Simulation summary

formula & symmetry & case & method & computed band gap [eV] \\
\hline
Si2CO6 & C2 & at 2 GPa & LDA & 6.38 \\
intermetallic RhCo & P-6m2 & +2.4% biaxial strain in the (10-10) plane & PBE & 0.00 \\